First-principles data

Ti5Cu (Cmmm), Ni substitutional on Cu (NiCu), substituted fraction x = 1/6 / r2SCAN+rVV10 / electronic DOS in a window of about ±0.4 eV centered on the Fermi energy 1.346 states/eV per atom
Nb3Si5C8 (P3m1), Sb substitutional on Si (SbSi) (site 5 of 5), 20% Sb substitution / HSEsol / electronic DOS in a window of about ±0.4 eV centered on the Fermi energy 0.231 states/eV per atom